[PBEsol] SnSiC2 in R3m, (11-20) surface, 8.3 Å film: mean distance to the nearest neighbour = 1.915 Å, distance between the film's outermost nuclei = 7.136 Å, shortest distance between two atoms = 1.807 Å